First-principles data

hexagonal B$_3$InO$_6$ [P6$_3$mc]
functional: DD-r2SCANH with spin-orbit coupling
DD-r2SCANH minimum direct gap minus fundamental gap: 0.12 eV

orthorhombic Ba$_2$GeO$_4$ [Pna2$_1$]
functional: DD-r2SCANH with spin-orbit coupling
DD-r2SCANH minimum direct gap minus fundamental gap: 0.00 eV

rhombohedral La$_3$O$_6$Y [R$\bar{3}$]
functional: DD-r2SCANH with spin-orbit coupling
DD-r2SCANH minimum direct gap minus fundamental gap: 0.00 eV

Al2S3 [R-3c]
functional: DD-r2SCANH
DD-r2SCANH minimum direct gap minus fundamental gap: 0.31 eV

MgHgZn2Se4 [I-42m]
functional: DD-r2SCANH with spin-orbit coupling
DD-r2SCANH minimum direct gap minus fundamental gap: 0.00 eV

monoclinic O$_4$ScY [Cm]
functional: DD-r2SCANH with spin-orbit coupling
DD-r2SCANH minimum direct gap minus fundamental gap: 0.21 eV

monoclinic GeRb$_2$Se$_3$ [C2/m]
functional: DD-r2SCANH with spin-orbit coupling
DD-r2SCANH minimum direct gap minus fundamental gap: 0.09 eV

monoclinic CuO$_8$W$_2$Y [P2/c]
functional: DD-r2SCANH with spin-orbit coupling
DD-r2SCANH minimum direct gap minus fundamental gap: 0.16 eV